First-principles data

crystal & symmetry & system & theory & remark & result & experimental value \\
\hline
tetragonal SrMnAs & P4/nmm & at p = 4.5 GPa & DFT-PBEsol & - & mean density of states in a window of roughly ±0.2 eV centred on E_F 0.450 states/eV per atom; spin polarisation of the electronic states near the Fermi level -32.66 %; VRH shear modulus G 30.22 GPa; aggregate Young's modulus Y (VRH) 74.45 GPa; elastic modulus C11 135.3 GPa; elastic modulus C12 74.94 GPa & - \\
ZrTe2 & P63mc & +2.4% uniaxial strain along [11-20] & OFR2 & - & mean density of states in a window of roughly ±0.2 eV centred on E_F 0.267 states/eV per atom & - \\
Ni3Sn-type Ti3In & - & biaxial ε_∥ = -1%, (0001) plane & DFT (LDA) & - & mean density of states in a window of roughly ±0.2 eV centred on E_F 1.047 states/eV per atom & - \\
HfSc2Pt2Ag3 & Amm2 & at 20 GPa & DFT-PBEsol & - & mean density of states in a window of roughly ±0.2 eV centred on E_F 0.542 states/eV per atom & - \\
monoclinic Sc4STe5 & C2/m & - & HISS & - & mean density of states in a window of roughly ±0.2 eV centred on E_F 0.098 states/eV per atom & - \\
cubic MnTe & F-43m & biaxial ε_∥ = -1.5%, (111) plane & PBEsol+SOC & - & mean density of states in a window of roughly ±0.2 eV centred on E_F 0.641 states/eV per atom; highest spin magnetic moment among all atomic sites 4.228 μ_B; maximum on-site orbital magnetic moment (absolute value) 0.033 μ_B & unstrained MnTe (NiAs type, P63/mmc): ordered moment 5 μB (for Mn) \\
BaNi2Sb2 & I4/mmm & - & r²SCAN+SOC & - & mean density of states in a window of roughly ±0.2 eV centred on E_F 0.542 states/eV per atom & - \\
ZrAl3-type Pd3In & I4/mmm & -1.5% biaxial strain in the (110) plane, other dimensions held & DFT-PBEsol & - & mean density of states in a window of roughly ±0.2 eV centred on E_F 0.501 states/eV per atom; energy relative to the unstrained structure 8.982 meV atom⁻¹; mean in-plane normal stress in the tension-positive convention -6.326 GPa & - \\
ZrSeTe & Immm & at 4.5 GPa & HISS & - & mean density of states in a window of roughly ±0.2 eV centred on E_F 0.547 states/eV per atom & - \\
Cu4CoAl5 & P4/mmm & on the lattice of Ir4CoAl5 & DFT-PBEsol & - & mean density of states in a window of roughly ±0.2 eV centred on E_F 0.327 states/eV per atom; spin polarisation of the electronic states near the Fermi level -14.57 %; highest spin magnetic moment among all atomic sites 0.502 μ_B & - \\
orthorhombic Y3GaSe2 & Immm & at p = 6 GPa & DFT (r2SCAN) & - & mean density of states in a window of roughly ±0.2 eV centred on E_F 0.191 states/eV per atom & - \\
orthorhombic UPb2 & Cmmm & - & WC & - & mean density of states in a window of roughly ±0.2 eV centred on E_F 2.135 states/eV per atom; spin polarisation of the electronic states near the Fermi level 67.88 %; highest spin magnetic moment among all atomic sites 2.305 μ_B & - \\
rutile VO2 & - & uniaxial [110] strain of -1.2% & DFT-PBEsol & - & mean density of states in a window of roughly ±0.2 eV centred on E_F 0.496 states/eV per atom; spin polarisation of the electronic states near the Fermi level 86.03 %; highest spin magnetic moment among all atomic sites 1.030 μ_B; energy relative to the unstrained structure 2.233 meV atom⁻¹; axial stress under uniaxial loading (tensile positive) -5.876 GPa & - \\
hexagonal Sr2Ag2PSb & P-6m2 & - & DFT-PBEsol & - & mean density of states in a window of roughly ±0.2 eV centred on E_F 0.070 states/eV per atom; VRH shear modulus G 32.28 GPa; aggregate Young's modulus Y (VRH) 80.84 GPa; elastic modulus C11 128.3 GPa; elastic modulus C12 55.12 GPa; elastic modulus C13 25.74 GPa & - \\
orthorhombic TiAl2 & Pmmn & biaxial ε_∥ = +0.75%, (001) plane & rSCAN & - & mean density of states in a window of roughly ±0.2 eV centred on E_F 0.626 states/eV per atom & - \\
Cd4MnPd5 & P4/mmm & - & hybrid DFT (HSE06) & not the ground state & mean density of states in a window of roughly ±0.2 eV centred on E_F 0.279 states/eV per atom; spin polarisation of the electronic states near the Fermi level 0.78 %; highest spin magnetic moment among all atomic sites 4.485 μ_B & - \\
tetragonal La2Y2In2O & I4/mmm & - & DFT-PBEsol & - & mean density of states in a window of roughly ±0.2 eV centred on E_F 0.688 states/eV per atom; VRH shear modulus G 32.27 GPa; aggregate Young's modulus Y (VRH) 83.07 GPa; elastic modulus C11 123.1 GPa; elastic modulus C12 48.31 GPa; elastic modulus C13 35.69 GPa & - \\
monoclinic Sr2Ni6Sn & C2/m & uniaxial [100] strain of +0.5% & hybrid DFT (HSE06) & - & mean density of states in a window of roughly ±0.2 eV centred on E_F 0.296 states/eV per atom; energy relative to the unstrained structure 0.099 meV atom⁻¹; axial stress under uniaxial loading (tensile positive) 0.238 GPa & - \\
tetragonal MgLaAgPb2 & I-4m2 & - & hybrid DFT (HSE06) & - & mean density of states in a window of roughly ±0.2 eV centred on E_F 0.483 states/eV per atom & - \\
monoclinic Au2Te2Se & C2/m & - & hybrid DFT (HSE06) & doubtful: the cells may differ in a second way, such as a distortion that only some of them made, so their differences needn't come from the stated change & mean density of states in a window of roughly ±0.2 eV centred on E_F 0.416 states/eV per atom & - \\
hexagonal Au2Mg & P6_3/mmc & - & DFT (r2SCAN) & - & mean density of states in a window of roughly ±0.2 eV centred on E_F 0.287 states/eV per atom & - \\
rhombohedral Cu5Ge & R32 & - & MS2 & - & mean density of states in a window of roughly ±0.2 eV centred on E_F 0.278 states/eV per atom & - \\
trigonal Pt2Si3 & P-3m1 & cell parameters taken from Pt2Al3 & hybrid DFT (HSE06) & - & mean density of states in a window of roughly ±0.2 eV centred on E_F 0.337 states/eV per atom & - \\
orthorhombic Hf5Pb & Cmmm & cell parameters taken from Nb5Pb & AM05 & - & mean density of states in a window of roughly ±0.2 eV centred on E_F 1.241 states/eV per atom & - \\
monoclinic Au2MnF6 & C2/m & - & DFT (r2SCAN) & - & mean density of states in a window of roughly ±0.2 eV centred on E_F 0.183 states/eV per atom; spin polarisation of the electronic states near the Fermi level 99.72 %; highest spin magnetic moment among all atomic sites 2.834 μ_B & - \\
orthorhombic Lu2O2Cl5 & Cmmm & - & hybrid DFT (HSE06) & - & mean density of states in a window of roughly ±0.2 eV centred on E_F 1.065 states/eV per atom & - \\
tetragonal Y2Hg2In & P4/mbm & biaxial ε_∥ = -1.5%, (100) plane & MS-B86bl & - & mean density of states in a window of roughly ±0.2 eV centred on E_F 0.609 states/eV per atom & - \\
orthorhombic CaYIr2Ga & Imm2 & - & DFT (r2SCAN) & - & mean density of states in a window of roughly ±0.2 eV centred on E_F 0.520 states/eV per atom; VRH shear modulus G 44.83 GPa; aggregate Young's modulus Y (VRH) 119.2 GPa; ν (Hill average) 0.329; v_L (polycrystal) 4.282 km/s; isotropic aggregate V_S 2.160 km/s & - \\
monoclinic HfTaS2Se2 & C2/m & - & r²SCAN+D3(BJ) & - & mean density of states in a window of roughly ±0.2 eV centred on E_F 0.353 states/eV per atom & - \\
trigonal Hg2BeTe3 & P-3m1 & - & PBEsol+D3(BJ) & - & mean density of states in a window of roughly ±0.2 eV centred on E_F 0.466 states/eV per atom & - \\
monoclinic IrZrTe4 & P2/m & - & hybrid DFT (HSE06) & - & mean density of states in a window of roughly ±0.2 eV centred on E_F 0.329 states/eV per atom & - \\
PuSe2 & P4/nmm & +1% biaxial strain in the (001) plane & DFT (r2SCAN) & - & mean density of states in a window of roughly ±0.2 eV centred on E_F 0.631 states/eV per atom; spin polarisation of the electronic states near the Fermi level 75.15 %; highest spin magnetic moment among all atomic sites 5.008 μ_B; energy relative to the unstrained structure 2.054 meV atom⁻¹; mean in-plane normal stress in the tension-positive convention 1.547 GPa & - \\